compound, space group, case, theory, result
Mg2CdSeS2, Cmc21, As-for-S substitution (As_S), "the study of a defect (r²SCAN+rVV10, against HSE06's band edges)", "formation energy of the defect with the Fermi level at mid-gap, under growth conditions that favour it 1.61 eV"
Mg2InSbN4, Pmn21, interstitial H (H_i), "the study of a defect (r²SCAN, against HSE06's band edges)", "formation energy of the defect with the Fermi level at mid-gap, under growth conditions that favour it 0.33 eV"
In4SnSe4, Pa-3, interstitial K (K_i), "the study of a defect (r²SCAN, against HSE06's band edges)", "formation energy of the defect with the Fermi level at mid-gap, under growth conditions that favour it 0.95 eV; interstitial formation energy at mid-gap (elemental reference) -0.84 eV"
WMo3Se8, P-6m2, Ti on W's site, "the study of a defect (r²SCAN+rVV10, against HSE06's band edges)", "formation energy of the defect with the Fermi level at mid-gap, under growth conditions that favour it 0.74 eV"